HSE06 on r2SCAN geometries run on amorphous In-Zn-O with In:Zn = 1:5, O atom (bonded to 3 Zn; 1.62 Å from the defect) at interstitial H (charge -1; as a hydroxyl; nearest metals Zn at 2.5 Å, Zn at 2.5 Å, Zn at 2.5 Å, Zn at 2.6 Å and Zn at 3.1 Å) (remark: such values missed their lab check; a learned potential made the glass; it may ionize in a larger cell; metals trap two of the electrons, and in HSE06 such forms are almost never as stable as charge +1; the sign means little, as η is near 1) finished: ¹⁷O quadrupolar coupling constant C_Q = -3.27 MHz
HSE06 on r2SCAN geometries run on amorphous Ga-Zn-O with Ga:Zn = 5:1, O atom (bonded to 3 Ga; 3.43 Å from the defect) at an O vacancy with one H 2.9 Å away (charge -1; as H on metal; the missing O was bonded to 3 Ga; the metals nearest to the vacant site are Ga at 1.6 Å, Ga at 1.6 Å, Ga at 2.1 Å, Ga at 3.4 Å and Ga at 3.4 Å) (remark: such values missed their lab check; a learned potential made the glass; metals trap two of the electrons) finished: ¹⁷O quadrupolar coupling constant C_Q = 6.09 MHz